Simulation summary

- MgAg$_{3}$ (#194): r2SCAN+SOC density of states within about 0.2 eV of the Fermi level 0.252 states/eV per atom
- GaAlAs2 (P-3m1), (11-20) surface, 5.6 Å film: SCAN+rVV10 (remark: doubtful: it includes the strain energy of another functional's geometry) surface energy 0.74 J/m²
- Ge$_{2}$Bi$_{2}$S$_{2}$Te$_{3}$ (#160): LDA (remark: doubtful: it includes the strain energy of another functional's geometry) formation energy -0.16 eV per atom
- (100)-oriented MgMnSi surface (#129), 7.6 Å thick layer: BEEF-vdW density of states within about 0.2 eV of the Fermi level 0.619 states/eV per atom, spin polarisation near the Fermi level -5.33 %, largest spin moment on one atom 2.729 μB
- MgSc4Al5 (P4/mmm), (101) surface, 9.3 Å film: r²SCAN density of states within about 0.2 eV of the Fermi level 0.767 states/eV per atom
- ordered SrNiGe$_{0.5}$Si$_{0.5}$ (#99): LDA density of states within about 0.4 eV of the Fermi level 0.721 states/eV per atom
- (110)-oriented Sc$_{3}$PdNi$_{2}$ surface (#123), 4.5 Å thick layer: r2SCAN+rVV10 work function 3.35 eV
- Ce$_{2}$YCd$_{9}$ (#71): LDA (remark: doubtful: it includes the strain energy of another functional's geometry) formation energy -0.23 eV per atom